DFT results

compound & space group & case & method & remark & work function [eV] \\
\hline
orthorhombic In2Y3La & No. 26 & (110) slab, 14.0 Å film & r²SCAN & - & 3.50 \\
trigonal In2Ti6O & No. 164 & (10-10) slab, 20.3 Å film & PBEsol & - & 4.19 \\
rhombohedral V2S3 & No. 167 & (10-11) slab, 4.6 Å film & PBEsol & - & 5.18 \\
orthorhombic NdTe3 & No. 63 & freestanding sheet, 1 layer & LDA+U+SOC & - & 5.23 \\
orthorhombic MoNb11 & No. 65 & (010) slab, 13.8 Å film & r²SCAN & - & 4.58 \\
Rh2AgZn3 & P4/mmm & (101) surface, 11.5 Å film & HSE06 & - & 3.92 \\
monoclinic Sn4Ni2Co & No. 12 & (001) slab, 10.0 Å film & HSE06 & - & 4.13 \\
tetragonal Ni5Pt4 & No. 139 & (100) slab, 3.9 Å film & HSE06 & doubtful: the cells may be in different spin or electronic states, so their differences needn't come from the stated change & 4.23 \\
orthorhombic SnTi3 & - & (110) slab, 15.0 Å film & r²SCAN & - & 4.56 \\
Co4Pd3 & Immm & (010) surface, 8.8 Å film & r²SCAN & - & 4.60 \\
orthorhombic In2Pd & No. 70 & (010) slab, 12.3 Å film & HSE06 & - & 3.98 \\
tetragonal Ga2PdCaGe & No. 107 & (100) slab, 4.1 Å film & PBEsol & - & 3.89 \\